DFT results

FeO6Sr2Y [P21/c] was studied in r2SCAN+U, where its calculated E_P at the smallest direct gap equals 0.00 eV, its calculated absorption onset offset E_onset − E_g equals 0.27 eV, its optical anisotropy Δn (589 nm) equals 0.050 and its refractive index n (λ = 589 nm) equals 2.89.
Within r2SCAN meta-GGA, Cu3GeMg2 [R-3m] is found to have a net magnetization of 0.00 Bohr magnetons per atom.
Within r2SCAN+rVV10, ISeTi (100) [P21/c] is found to have a surface formation energy of 0.13 J/m^2.
Within r2SCAN+rVV10, Ag2ZnGeTe4 [I-4] (temperature: 300) is found to have a LTC in the direction of easiest heat flow at 300 K from the phonon Boltzmann equation at the r2SCAN level of 1.26 W/m-K, a mean κ_lat at 300 K with no phonon–isotope scattering (r2SCAN phonon BTE) of 1.24 W/m-K, a τ_4ph⁻¹/τ_tot⁻¹ for heat-carrying modes (r2SCAN-BTE, T = 300 K) of 25.8 %, a phonon mean free path at 50% cumulative lattice thermal conductivity at 300 K (BTE, r2SCAN) of 43.2 nm, a κ_ph,a (300 K, r2SCAN BTE) of 1.26 W/m-K and a lattice thermal conductivity along the b axis at 300 K (BTE, r2SCAN) of 1.26 W/m-K.
CuMo2O7 [C2/m] was studied in a learned potential, harmonic, on a structure that the potential relaxed and DFT didn't, where its lowest Γ-point optical phonon frequency from a machine-learned potential (negative if imaginary) equals -169 cm^-1, its MLIP highest zone-center phonon frequency without the non-analytical correction equals 1006 cm^-1, its lowest cell-doubling zone-boundary phonon frequency (MLIP, imaginary modes shown as negative) equals -165 cm^-1, its wavenumber of the largest imaginary mode from a machine-learned force field (written as negative, 0 if absent) equals -169 cm^-1 and its highest phonon frequency from a machine-learned interatomic potential equals 1018 cm^-1.
AgAs2S6TlZn2 [I222] was studied in r2SCAN meta-GGA, where its D_calc equals 4.72 g/cc, its decomposition energy (negative if stable) equals 10 meV/atom and its cohesive energy per atom equals 3.10 eV atom⁻¹.
KLiMgS4Si [I-4] was studied in r2SCAN+rVV10, where its shear modulus equals 21 GPa and its E-modulus equals 54 GPa.
Within r2SCAN meta-GGA, As4PdSi3 [I-42m] is found to have a D_calc of 4.78 g/cc, a decomposition energy (negative if stable) of 169 meV/atom, a cohesive energy per atom of 3.74 eV atom⁻¹ and a total density of states (TDOS) at E_F of 0.01 per eV per atom.
Gd2N2O5Ta2 [I4122] was studied in r2SCAN with the gap of HSE06, with independent particles, where its imaginary part of the film's refractive index at 193 nm equals 1.06 and its 193 nm refractive index (RI) of the film equals 2.35.
Within r2SCAN meta-GGA, yttrium dititanate [P21] is found to have a net magnetization of 0.00 Bohr magnetons per atom.
Within r2SCAN+rVV10, Ca3HfN6Sn2 [P-3m1] is found to have a net magnetization of 0.00 Bohr magnetons per atom.
Within r2SCANh, of the electrons alone, at long wavelengths, AgAu2Na3Se3 [P21/m] is found to have an optical anisotropy Δn of 0.711 and an optical refractive index of 2.077.
PtSiS [R3] was studied in HSE06 hybrid DFT, where its calculated E_g equals 2.08 eV.
Within r2SCAN+rVV10, without spin-orbit coupling, over all directions, LiRu6Sb3SnTi4 [R3m] is found to have an effective mass of electrons of 0.97 mₑ.
CuNi4SbSc2Sn4Ti3 [Imm2] was studied in r2SCAN meta-GGA, where its net magnetization equals 0.00 Bohr magnetons per atom.
MgSb3Te2 [P-3m1] was studied in r2SCAN+rVV10, where its ΔE_f equals -0.22 eV atom⁻¹.
The (111) surface of PbIn8O8 [Fm-3m] was studied in DFT (PBEsol), where its E_vac − E_F equals 4.17 eV.
orthorhombic lanthanum yttriate was studied in r2SCAN, of the electrons alone, at long wavelengths, where its optical anisotropy Δn equals 0.062 and its optical refractive index equals 2.061.
Within r2SCAN meta-GGA, theta-tantalum(III) nitride [P-6m2] is found to have an rms Fermi velocity of 3.70 10⁵ m/s, a Drude plasma frequency for E ∥ a of 1.02 eV, a plasma frequency for light polarized along b of 1.02 eV and a plasma frequency for light polarized along c of 0.79 eV.
Cd3Se4 [P-421m] (gap: HSE06, wavelength: 193, period: 100, width: 30, height: 150) was studied in Meep, on r2SCAN+D4 with the gap of HSE06, where its wire-grid polarizer extinction ratio at 193 nm equals 27.5 dB and its TM transmittance of the wire-grid polarizer at 193 nm equals 28 %.
Experimentally, B2O3 (P3121) has a density of 2.56 g/cm³ (B2O3-I (hexagonal)) and a cohesive energy of 6.4718 eV per atom (hexagonal, 0 K). α-diboron trioxide [P3121] was studied in r2SCAN meta-GGA, where its D_calc equals 2.53 g/cc, its decomposition energy (negative if stable) equals -1885 meV/atom and its cohesive energy per atom equals 6.69 eV atom⁻¹.
Experimentally, GaAs (F-43m) has a thermal conductivity of 0.44 W/(cm K). gallium monoarsenide (temperature: 300) was studied in Boltzmann equation in r2SCAN, where its r2SCAN direction-averaged lattice thermal conductivity κ_L at 300 K equals 44.3 W/m-K, its minimum principal component of κ_ph(300 K) from the BTE at the r²SCAN level equals 44.26 W/m-K, its max-to-min anisotropy ratio of the phonon thermal conductivity at 300 K from r²SCAN BTE calculations equals 1.00, its mean phonon Γ/ω at 300 K (r2SCAN BTE) equals 0.47 % and its relative coherence contribution to the lattice thermal conductivity at 300 K (BTE, r2SCAN) equals 0.28 %.
Within r2SCAN meta-GGA, Ba3IrO9Sc2 (10-12) [P-3m1] is found to have an E_vac − E_F of 4.98 eV.
Within r2SCAN meta-GGA, Al2BC [R3m] (no spin) is found to have a calculated E_g of 0.00 eV.
Hf3MgS6 [C2/m] was studied in r2SCAN+rVV10, from the optical spectrum, where its plasma frequency ω_p of the free electrons equals 3.91 eV.
AsGa2Hf4Ni4Sb [I-4] (gap: HSE06, wavelength: 365, period: 100, width: 30, height: 140) was studied in r2SCAN with the gap of HSE06, with independent particles, where its 365 nm refractive index (RI) of the film equals 3.99 and its imaginary part of the film's refractive index at 365 nm equals 2.51.
Au3ClCs4 [I4/mmm] was studied in r2SCAN meta-GGA, where its ΔE_f equals -0.78 eV atom⁻¹.
Within r2SCAN, from the optical spectrum, Cl2Dy2P [P-3m1] is found to have a plasma frequency ω_p of the free electrons of 3.55 eV.
germanium disulphide [Pmc21] was studied in DD-r2SCANH with spin-orbit coupling, where its offset of the lowest direct gap above the band gap computed with DD-r²SCANH equals 0.03 eV.
As4Ge2MgZn [P2221] was studied in a photodiode's simulation (drift-diffusion, with HSE06's gap and AMSET on r2SCAN's bands), where its photodiode f_3dB equals 33.27 GHz, its efficiency-bandwidth product equals 33.27 GHz, its J_sat equals 3544.9 A/cm² and its quantum efficiency η at λ = 670 nm equals 100 %.
Measurements on BeTe (F-43m) find a smallest direct gap of 4.1 eV (298 K), a band gap of 2.8 eV (indirect) and a density of 5.09 g/cm³. beryllium telluride [F-43m] was studied in HSE06 hybrid DFT, where its calculated minimum vertical gap between the valence and conduction bands equals 4.47 eV, its calculated SOC-corrected band gap equals 2.35 eV, its D_calc equals 5.07 g/cc and its decomposition energy (negative if stable) equals -500 meV/atom.
HgInAlSe4 [I-4] was studied in strained cells' stresses (r2SCAN+rVV10), where its longitudinal modulus M passed to AMSET equals 59 GPa.